Computed values

We ran ωB97M-V//ωB97X-D3(BJ) on gas-phase cleavage of Pt(CO)₃(PH₃)⁺ into Pt(CO)₃ and PH₃ with charge retention on PH₃ (remark: not checked against measurements) and found that its reaction energy for dissociation at 0 K is 2.81 eV.

We ran ωB97M-V//ωB97X-D3(BJ) on the gas-phase dissociation Ga(CF3)⁻ → Ga⁻ + CF3 (remark: not checked against measurements; an atom's spin-orbit lowering may be too small) and found that its reaction energy for dissociation at 0 K is 3.24 eV.

We ran ωB97M-V//ωB97X-D3(BJ) on the unimolecular decomposition of the free WF(NH₂) cation to F + W(NH₂)⁺ (remark: not checked against measurements) and found that its reaction energy for dissociation at 0 K is 5.49 eV.

We ran ωB97M-V//ωB97X-D3(BJ) on the unimolecular decomposition of the free GaF₂Cl cation to Cl + GaF₂⁺ (remark: not checked against measurements) and found that its reaction energy for dissociation at 0 K is 1.15 eV.

We ran ωB97M-V//ωB97X-D3(BJ) on the gas-phase dissociation SiH2(AsH3)⁺ (rearranged) → SiH2 + AsH3⁺ (remark: not checked against measurements) and found that its reaction energy for dissociation at 0 K is 3.33 eV.

When the gas-phase dissociation ZnEt2(NH3)⁺ → ZnEt2⁺ + NH3 is calculated with ωB97M-V//ωB97X-D3(BJ) (remark: not checked against measurements), the reaction energy for dissociation at 0 K is 1.30 eV.

When the gas-phase dissociation 1-C4H8⁺ → C2H5⁺ + C2H3 (parent molecule: 1-butene) is calculated with ωB97M-V//ωB97X-D3(BJ) (remark: not checked against measurements), the reaction energy for dissociation at 0 K is 2.94 eV.

When the gas-phase dissociation SiCl2(NMe3)⁻ (in loosely held pieces) → SiCl(NMe3)⁻ (as loosely held pieces) + Cl is calculated with ωB97M-V//ωB97X-D3(BJ) (remark: not checked against measurements), the reaction energy for dissociation at 0 K is 4.45 eV.

We ran ωB97M-V//ωB97X-D3(BJ) on the gas-phase dissociation GaH2(NMe3)⁺ → GaH(NMe3)⁺ + H (remark: not checked against measurements) and found that its reaction energy for dissociation at 0 K is 3.37 eV.

When the gas-phase dissociation SeH(vinyl)⁻ → Se(vinyl)⁻ + H is calculated with ωB97M-V//ωB97X-D3(BJ) (remark: not checked against measurements; the ion is at best metastable), the reaction energy for dissociation at 0 K is 0.26 eV.

When the gas-phase dissociation GeCl3(OPh)⁺ → GeCl3⁺ + OPh is calculated with ωB97M-V//ωB97X-D3(BJ) (remark: not checked against measurements), the reaction energy for dissociation at 0 K is 2.98 eV.

When the gas-phase dissociation VS⁺ → V⁺ + S is calculated with ωB97M-V//ωB97X-D3(BJ) (remark: not checked against measurements; unsure, as CCSD(T) disagrees; spin-contaminated), the reaction energy for dissociation at 0 K is 3.18 eV.